DFT results

| compound | theory | remark | electronic contribution to the reaction energy [eV] | ΔG_rxn (200 °C, each gas at 1 bar) [eV] | ΔG_rxn (300 °C, each gas at 1 bar) [eV] | ΔG_rxn (400 °C, each gas at 1 bar) [eV] |
|---|---|---|---|---|---|---|
| reaction Nb(CH3)3Cl2(g) + 3/2 Si2H6(g) → NbSi2(s) + SiCl2(g) + 3 H2(g) + 3 CH4(g) | optB88-vdW//rev-vdW-DF2 | this method missed its lab check, putting depositions too far uphill | -3.07 | -5.20 | -5.65 | -6.09 |